Calculated properties

With r²SCAN+rVV10, we obtain for antifluorite Li₂Te a theoretical smallest direct band-gap energy E_g,dir of 3.82 eV.
With LAK, we obtain for RbP (space group P2₁2₁2₁) a ρ of 3.10 g cm⁻³ and an E_compound − E_competing phases of 9 meV atom⁻¹.
With DFT-r2SCAN, we obtain for ZrV₂Be₂B₂ (space group Cmmm) an incompressibility of 172 GPa.
With r²SCAN+U, we obtain for VTcF₇ (space group Cmmm) a cell volume per atom of 13.5 Å3/atom.
Calculations on KGeBr₃ (space group P2₁3) with DFT-HSE06 yield a theoretical band-gap energy of 3.91 eV.
With DFT-r2SCAN, we obtain for CsGaHP3O10 (space group P2/c) a formation energy per atom of -2.27 eV per atom.
Calculations on AgInAt₄ (space group I4̄) with DFT-HSE06 yield a magnetic moment per atom of 0.00 μ_B/atom.
With DFT-r2SCAN, we obtain for LiEu₃N₂ (space group P6̄m2) a formation energy per atom of -0.85 eV per atom.